Calculated properties

PET-OMat-S (machine-learned potential) gives orthorhombic AgCu2Sn in Pmm2 (-1.5% strain applied along the [001] axis) a ΔE vs. the undeformed cell of 0.423 meV/atom and a σ (uniaxial, tension positive) of -0.543 GPa.
PET-OMat-S (machine-learned potential) gives Co2GeSi in P21 (-1% uniaxial strain along [001]) a ΔE vs. the undeformed cell of 0.816 meV/atom and a σ (uniaxial, tension positive) of -2.294 GPa.
PBEsol+D3(BJ) gives monoclinic Cu2ZnSnSSe3 in Cm ((001) plane strained biaxially by +2%) a ΔE vs. the undeformed cell of 3.662 meV/atom and a mean biaxial stress (tension positive) of 1.383 GPa.
PET-OMAD-S (machine-learned potential) gives tetragonal WO3 in P-42_1m ((001) plane strained biaxially by -1.2%) a ΔE vs. the undeformed cell of 3.435 meV/atom and a mean biaxial stress (tension positive) of -3.504 GPa.
MACE-MPA-0 (machine-learned potential) predicts that tetragonal Ba2TiTaO6 in P4/mmm ((100) plane strained biaxially by +2.4%) has a ΔE vs. the undeformed cell of 12.61 meV/atom and a mean biaxial stress (tension positive) of 5.861 GPa.
rigid-ion Morse (force field) gives monoclinic ordered MgSn0.5Ge0.5O3 in Cm ((100) plane strained biaxially by -0.5%) a ΔE vs. the undeformed cell of 0.379 meV/atom and a mean biaxial stress (tension positive) of -1.013 GPa.
PBE predicts that K2ClBr in R-3m (+1.6% biaxial strain in the (0001) plane) has a ΔE vs. the undeformed cell of 1.175 meV/atom and a mean biaxial stress (tension positive) of 0.354 GPa.
PBEsol gives ZrV4N5 in Immm (-1.2% uniaxial strain along [100]) (remark: doubtful) a ΔE vs. the undeformed cell of 1.859 meV/atom.
MACE-MPA-0 (machine-learned potential) gives trigonal ordered PbGe2.5Si2.5 in P3m1 ((0001) plane strained biaxially by +1.6%) a ΔE vs. the undeformed cell of 4.461 meV/atom and a mean biaxial stress (tension positive) of 1.768 GPa.
SevenNet-l3i5 (machine-learned potential) gives trigonal Ni2Au2In3Sn3 in P3m1 (ε_biax = +1.6% in the (10-10) plane, all other strains zero) a ΔE vs. the undeformed cell of 5.261 meV/atom and a mean biaxial stress (tension positive) of 2.333 GPa.
r2SCAN predicts that orthorhombic ordered BaZr0.5Ti0.5O3 in Pmm2 (+1.5% strain applied along the [001] axis) has a ΔE vs. the undeformed cell of 1.551 meV/atom and a σ (uniaxial, tension positive) of 2.529 GPa.
PET-OMAD-S (machine-learned potential) predicts that Hf2ZrTiO8 in P-42m (-0.75% uniaxial strain along [100]) has a ΔE vs. the undeformed cell of 0.526 meV/atom and a σ (uniaxial, tension positive) of -2.227 GPa.
PBEsol predicts that theta-Al2O3 ((001) plane strained biaxially by -4.5%) has a ΔE vs. the undeformed cell of 37.94 meV/atom.
r2SCAN gives GaAl2As3 in P3m1 (+1% biaxial strain in the (11-20) plane) a ΔE vs. the undeformed cell of 2.256 meV/atom and a mean biaxial stress (tension positive) of 1.598 GPa.
PET-OMAD-S (machine-learned potential) predicts that monoclinic Ba2BiTaO6 (ε_biax = -1.5% in the (100) plane, all other strains zero) has a ΔE vs. the undeformed cell of 7.521 meV/atom and a mean biaxial stress (tension positive) of -5.346 GPa.
PBE gives a two-dimensional structure of GeSSe (+2% equibiaxial in-plane strain) a ΔE vs. the undeformed cell of 7.728 meV/atom and an avg. in-plane σ2D (tension > 0) of 1.839 N/m.
PBE+D3(BJ) gives hexagonal WS2 in P6_3/mmc ((0001) plane strained biaxially by +1.2%) a ΔE vs. the undeformed cell of 4.359 meV/atom and a mean biaxial stress (tension positive) of 3.487 GPa.
MACE-MPA-0 (machine-learned potential) gives a two-dimensional structure of NbMoS3Se (uniaxial Δa/a0 = -0.75%, with a the shortest lattice vector) a ΔE vs. the undeformed cell of 0.542 meV/atom and a uniaxial stress (tension positive) of -0.731 N/m.
PET-OMat-S (machine-learned potential) predicts that rhombohedral Co2Ni2Al3 in R-3m ((0001) plane strained biaxially by +1.2%) has a ΔE vs. the undeformed cell of 3.054 meV/atom and a mean biaxial stress (tension positive) of 3.221 GPa.
rigid-ion Morse (force field) gives rhombohedral BaTiO3 in R3m (+1% uniaxial strain along [0001]) (remark: doubtful) a ΔE vs. the undeformed cell of 1.224 meV/atom and a σ (uniaxial, tension positive) of 3.047 GPa.
CHGNet 0.3.0 (machine-learned potential) gives orthorhombic K2BaSi4 in Ima2 ((001) plane strained biaxially by +0.75%) (remark: doubtful: it relaxed to a cell whose proportions differ from the given one's by over 8%) a ΔE vs. the undeformed cell of 0.292 meV/atom and a mean biaxial stress (tension positive) of 0.192 GPa.
GFN1-xTB (tight binding) predicts that CuPt-ordered GaAlAs2 in R3m (+3% uniaxial strain along [1-100]) has a ΔE vs. the undeformed cell of 4.877 meV/atom and a σ (uniaxial, tension positive) of 2.296 GPa.
PET-OMat-S (machine-learned potential) predicts that orthorhombic TiO2 in Pnma ((001) plane strained biaxially by +1.5%) has a ΔE vs. the undeformed cell of 0.935 meV/atom and a mean biaxial stress (tension positive) of 0.770 GPa.
rigid-ion Morse (force field) predicts that monoclinic ordered Ge0.25Si0.75O2 in C2/m ((100) plane strained biaxially by +0.5%) has a ΔE vs. the undeformed cell of 0.806 meV/atom and a mean biaxial stress (tension positive) of 2.975 GPa.
MACE-MPA-0 (machine-learned potential) predicts that orthorhombic ordered HfSn0.5Ge0.5O4 in Immm (ε_biax = -2.4% in the (001) plane, all other strains zero) has a ΔE vs. the undeformed cell of 24.76 meV/atom and a mean biaxial stress (tension positive) of -14.74 GPa.
LDA gives trigonal Ga3AsSb2 in P3m1 ((0001) plane strained biaxially by +1%) a ΔE vs. the undeformed cell of 1.961 meV/atom and a mean biaxial stress (tension positive) of 1.288 GPa.
SevenNet-0 (machine-learned potential) predicts that monoclinic Mn2CoNiP2 in P2_1/m (under +4.5% shear between [001] and [010]) has a ΔE vs. the undeformed cell of 4.506 meV/atom and a shear stress component of 2.851 GPa.
r²SCAN+D3(BJ) predicts that bismuthinite (Bi2S3) in Pnma (+2.4% biaxial strain in the (001) plane) has a ΔE vs. the undeformed cell of 6.044 meV/atom and a mean biaxial stress (tension positive) of 1.588 GPa.
PET-OMat-S (machine-learned potential) predicts that tetragonal HfNbN2 in P4/mmm (+2% strain along [100], no Poisson relaxation) has a ΔE vs. the undeformed cell of 5.679 meV/atom and a σ (uniaxial, tension positive) of 7.837 GPa.
Stillinger-Weber (force field) predicts that monoclinic ordered Cd0.6Hg0.4S0.4Te0.6 in Cm ((001) plane strained biaxially by +1.5%) has a ΔE vs. the undeformed cell of 2.965 meV/atom and a mean biaxial stress (tension positive) of 1.047 GPa.
EAM (force field) predicts that orthorhombic Fe4Co3Pt in Cmmm (+2% strain applied along the [010] axis) has a ΔE vs. the undeformed cell of 1.350 meV/atom and a σ (uniaxial, tension positive) of 1.873 GPa.
SevenNet-0 (machine-learned potential) predicts that CoNiSi4 in P4/mmm (+1.5% uniaxial strain along [100]) has a ΔE vs. the undeformed cell of 0.614 meV/atom and a σ (uniaxial, tension positive) of 1.031 GPa.